Calculated properties

Formula & Space group & Case & Theory & Remark & Result \\
\hline
α-Al2O3 & R-3c & C on Al's site next to interstitial H, charge +1, spin 1/2, about C1 symmetry, nucleus: C with 3 O at 1.38 to 1.40 Å, part of the defect and with the most spin & HSE06 hybrid DFT & this charge is never the stable one & A(¹³C) principal value (smallest in magnitude) 343 MHz; intermediate-magnitude principal value of the ¹³C hyperfine tensor 343 MHz; ¹³C hyperfine principal value A_zz (largest in magnitude) 578 MHz; core-polarization contribution to the ¹³C isotropic hyperfine coupling constant -84.5 MHz \\
Si(100)-(2×1), with one H on each dimer atom versus amorphous SiO2 with 4.1 OH per nm² & - & initial uptake of PH3 with no inhibitor, precursor at 10 Pa & transition-state theory on HSE06-D3(BJ)//r2SCAN+rVV10 (no better than guessing on published processes) & r2SCAN+rVV10 missed its lab check on sticking probabilities; first steps on ideal surfaces, not a film's selectivity; one patch of a glass that a learned potential made; the limits are for a further step that takes 1 s or no time; the slab has a lower form; this approach missed its lab check on selectivity & lower bound of the common logarithm of the H-terminated Si to SiO2 uptake-rate ratio at T = 400 °C 4.0; lower bound of the common logarithm of the H-terminated Si to SiO2 uptake-rate ratio at T = 500 °C 2.0; lower bound of the common logarithm of the H-terminated Si to SiO2 uptake-rate ratio at T = 600 °C 0.3; upper bound on log₁₀[r_uptake(H-terminated Si)/r_uptake(SiO2)] at T = 400 °C 8.0; upper bound on log₁₀[r_uptake(H-terminated Si)/r_uptake(SiO2)] at T = 500 °C 8.8; upper bound on log₁₀[r_uptake(H-terminated Si)/r_uptake(SiO2)] at T = 600 °C 7.9 \\
amorphous 3:1:2 indium-gallium-zinc oxide & - & O atom (neighbours Zn at 1.95 Å (which has 4 O), Ga at 1.96 Å (5 O), Zn at 1.97 Å (4 O), Zn at 2.07 Å (4 O)), defect-free, quenched sample 7 & LAK ΔSCF on r2SCAN geometries & not checked against measurements; a learned potential made the glass & O 1s core-level binding energy shift relative to the O average in the defect-free film 0.53 eV \\
alpha-quartz SiO2 & P3221 & Zn on Si's site, net spin 1 μB at charge +1 and 0 μB at charge 0, in a metastable form at charge +1 & DD-r2SCAN & it has rearranged away from the named sites; the same atoms are lower as another defect & mass-weighted displacement ΔQ between charge states +1 and 0 9.72 amu^½ Å; ΔR_max between charge states +1 and 0 1.05 Å \\
polar orthorhombic (Pca21) ZrO2 with In on 6.25% of the cation sites and Ta on 6.25% of the cation sites & - & stress-free, one quasi-random Zr28In2Ta2O64 cell, lowest unconstrained path found for polarization reversal in 32 formula units & DFT-LDA & not checked against measurements & ΔE_sw (switching barrier) 35.2 meV per formula unit \\
cyclo[C(CHCH)CHCHCHCH] adsorbed on Mo(110) & - & - & optB88-vdW//rev-vdW-DF2 & the same calculation in rev-vdW-DF2 missed its lab check & E_f (vs. CH4(g), H2(g)) 4.99 eV \\
gas-phase dissociative electron attachment e⁻ + tBuNH2 → CH3C(CH2)(CH3)NH2⁻ + H & - & parent molecule: tert-butylamine & PBE0-D3(BJ)//ωB97X-D3(BJ) & not checked against measurements & thermochemical threshold at 0 K 4.05 eV \\
the reaction SiH3OCH3* → CH3O* + SiH3* on Si-terminated TaSi2(10-12) & - & - & harmonic transition-state theory on r2SCAN+rVV10//rev-vdW-DF2 & the same calculation in rev-vdW-DF2 missed its lab check on barriers & log10(k_f/s⁻¹) at 200 °C 10.8; log10(k_f/s⁻¹) at 300 °C 11.1; log10(k_f/s⁻¹) at 400 °C 11.3; log10 of the reverse rate constant in s⁻¹ at 300 °C, per site at unit coverages 7.3; log10 of the reactive sticking coefficient at 300 °C 0.0 \\